formula, space group, functional, volume-specific absorption cross-section σ_abs/V of a small sphere in H₂O (400–700 nm) [μm²/μm³], volume-specific absorption cross-section σ_abs/V of a small sphere in H₂O (700–1350 nm) [μm²/μm³]
Sr₄GaSb₄, P4₂/nmc, r²SCAN+rVV10, 9.6, 5.9
BaMgIn₂Ga, I-4m2, r²SCAN, 14, 5.1
CrMnRhSi, F-43m, r²SCAN, 8.3, 3.1
NiPdZn₂, P4/mmm, r²SCAN, 23, 5.4
LaPd₂, P6/mmm, r²SCAN, 13, 6.0
Nb₆C₅O, C2/m, r²SCAN, 21, 4.1
Nb4MoRh5, Pmmm, r²SCAN, 9.1, 4.4
Y₂PdSi, Amm2, r²SCAN, 21, 6.2